Calculated properties

compound	space group	theory	calculated minimum direct energy gap [eV]	calculated band gap with SOC [eV]
tetragonal Ag₂HgSnTe₄	#121	hybrid DFT (HSE06)	0.27	0.00
monoclinic C₁₂H₁₇NO₇	#5	hybrid DFT (HSE06)	6.57	6.54